First-principles data

formula, symmetry, case, method, cell volume per atom [Å^3/atom]
monoclinic Y2In2Se5S, #8, -1.5% [001] uniaxial strain, DFT-LDA, 26.5
cubic TiRhCuAl, #216, -, r2SCAN meta-GGA, 13.8